Calculated properties

compound, case, theory, remark, isotropic ¹⁷O hyperfine constant a_iso [MHz], oxygen-17 principal hyperfine parameter A of smallest magnitude [MHz], intermediate-magnitude ¹⁷O A-tensor principal component [MHz], largest-magnitude principal value of the ¹⁷O hyperfine tensor [MHz]
amorphous In-Ga-Zn oxide (In:Ga:Zn = 3:1:1), "O atom (neighbours Zn at 1.97 Å (which has 4 O), In at 2.17 Å (6 O), In at 2.18 Å (6 O), In at 2.25 Å (6 O); 2.49 Å from the defect) with the most spin in its sphere at interstitial H (charge 0; as H on metal; nearest metals Zn at 1.7 Å, In at 1.9 Å, In at 3.4 Å, In at 3.5 Å and Zn at 3.6 Å)", HSE06 on r2SCAN geometries, a learned potential made the glass; the structure isn't a minimum in HSE06; this form is never the stable one in HSE06, -31.0, 14.0, 14.0, -122
amorphous In-Zn oxide (In:Zn = 1:5), "O atom (neighbours In at 2.11 Å (which has 4 O), Zn at 2.12 Å (5 O), In at 2.16 Å (6 O), Zn at 2.19 Å (4 O); 2.54 Å from the defect) at an O vacancy (charge +1; the missing O was bonded to 3 In; nearest metals In at 1.9 Å, In at 2.2 Å, In at 2.9 Å, Zn at 3.1 Å and Zn at 3.2 Å)", LAK on r2SCAN geometries, not checked against measurements; a learned potential made the glass; it may ionize in a larger cell; this form is never the stable one in HSE06, -54.5, -42.8, -43.7, -76.9
low-density a-InGaZnO4 (ρ = 5.24 g/cm³), "O atom (neighbours Zn at 1.97 Å (which has 4 O), In at 2.07 Å (5 O), In at 2.21 Å (6 O); 2.57 Å from the defect) at interstitial H (charge 0; as H on metal; nearest metals Zn at 1.7 Å, Zn at 1.8 Å, In at 3.0 Å, Zn at 3.1 Å and Ga at 3.5 Å)", HSE06 on r2SCAN geometries, a learned potential made the glass; the structure isn't a minimum in HSE06; this form is never the stable one in HSE06, -20.7, -8.9, -9.3, -43.8
amorphous GaZnO_x (Ga/Zn = 5/1), "O atom (neighbours Ga at 1.84 Å (which has 5 O), Zn at 1.89 Å (4 O), Zn at 1.90 Å (3 O); 2.58 Å from the defect) at an O vacancy holding two H (charge +1; as two H on metals; the missing O was bonded to 2 Ga and 2 Zn; nearest metals Ga at 2.0 Å, Zn at 2.0 Å, Zn at 2.3 Å, Ga at 2.4 Å and Ga at 3.3 Å)", HSE06 on r2SCAN geometries, a learned potential made the glass; this form is never the stable one in HSE06, -22.4, -7.5, -8.0, -51.6
"amorphous multicomponent oxide with In, Ga and Zn cations in a mole ratio of 5:1:6", "O atom (neighbours Zn at 1.90 Å (which has 4 O), In at 2.05 Å (5 O), In at 2.14 Å (6 O); 2.43 Å from the defect) at an O vacancy holding two H (charge +1; as two H on metals; the missing O was bonded to 2 In and 1 Ga; nearest metals Ga at 1.7 Å, In at 2.1 Å, Zn at 3.1 Å, In at 3.3 Å and Zn at 3.3 Å)", HSE06 on r2SCAN geometries, a learned potential made the glass; the structure isn't a minimum in HSE06; this form is never the stable one in HSE06, -35.9, -11.5, -11.7, -84.4
"amorphous multicomponent oxide with In, Ga and Zn cations in a mole ratio of 1:4:1", "O atom (neighbours Ga at 1.87 Å (which has 4 O), Ga at 1.91 Å (4 O), Ga at 1.95 Å (4 O); 2.6 Å from the defect) at an O vacancy (charge +1; the missing O was bonded to 3 Ga; nearest metals Ga at 1.7 Å, Ga at 2.0 Å, Ga at 2.1 Å, Ga at 2.8 Å and Ga at 3.4 Å)", LAK on r2SCAN geometries, not checked against measurements; a learned potential made the glass; this form is never the stable one in HSE06, -45.0, -36.9, -37.0, -61.1
amorphous InGaO_x (In/Ga = 1/1), "O atom (neighbours Ga at 1.87 Å (which has 4 O), Ga at 1.92 Å (4 O), In at 2.32 Å (6 O); 1.72 Å from the defect) at an O vacancy (charge +1; the missing O was bonded to 3 Ga; nearest metals Ga at 1.8 Å, Ga at 2.0 Å, Ga at 2.5 Å, In at 3.4 Å and Ga at 3.9 Å)", LAK on r2SCAN geometries, not checked against measurements; a learned potential made the glass; it may ionize in a larger cell; this form is never the stable one in HSE06, -100, -91.0, -92.0, -119
amorphous InZnO_x (In/Zn = 2/1), "O atom (neighbours Zn at 2.00 Å (which has 4 O), In at 2.08 Å (4 O), In at 2.17 Å (5 O), In at 2.31 Å (6 O); 2.79 Å from the defect) at an O vacancy (charge +1; the missing O was bonded to 3 In; nearest metals In at 1.9 Å, In at 2.1 Å, In at 2.2 Å, Zn at 3.5 Å and Zn at 3.6 Å)", DFT (r2SCAN), not checked against measurements; a learned potential made the glass; the structure isn't a minimum in HSE06; it may ionize in a larger cell; this form is never the stable one in HSE06, -50.5, -41.5, -41.7, -68.3